First-principles data

Crystal & Symmetry & Functional & Magnetization M [μB per atom] \\
\hline
Sc₃Al₆Si₂ (scandium aluminum silicide) & C2/m & PBE & 0.00 \\
CsRaBiThO₆ & P4/nmm & r2SCAN & 0.00 \\
LuSb₃O₈ & C2 & r²SCAN+rVV10 & 0.00 \\
VNiB (vanadium nickel boride) & Pnma & PBE & 0.00 \\